Calculated properties

Q: What does GFN1-xTB (tight binding) give for orthorhombic MoW2NbS8 (Pmm2, no. 25) (biaxially strained by -1% in the (010) plane)?
A: The density of states within about 0.4 eV of the Fermi level is 0.289 states/eV per atom, the energy relative to the unstrained cell is 1.955 meV/atom and the mean in-plane stress, positive in tension is -2.042 GPa.

Task: estimate the PET-OMAD-S (machine-learned potential) result for Mg3Zn3S5Se (P3m1).
Answer: formation energy -0.98 eV/atom

Q: What does DFT (PBE) give for trigonal ordered Mg0.5Zn0.5O (P3m1, no. 156)?
A: The static dielectric constant is 7.9.

Task: estimate the PET-OMat-S (machine-learned potential) result for tetragonal Pt3W (I4/mmm, no. 139).
Answer: volume 15.5 Å³/atom